DFT results

Compound & Space group & Case & Functional & Remark & Substitution energy E_sub [eV] \\
\hline
ordered In₀.₆Ga₀.₄As₀.₂Sb₀.₈ & C2, No. 5 & point defect Cd(Ga) (site 2 of 2), 1 in 6 & r²SCAN+D4 & doubtful: it includes the strain energy of another functional's geometry & 0.6 \\